Compound; Symmetry; Functional; Remark; Surface energy [J/m2]
Sn₉Sb₆OSe₂ (132); Cm; r2SCAN; -; 0.33
Ca₉Y₂O₁₂ (111); C2/m; r2SCAN; may be polar; 1.20
MgCdZn₂Te₄ (103); I-42m; r2SCAN; -; 0.43
HfAl₂Ge (101); I4/mmm; PBEsol; -; 1.47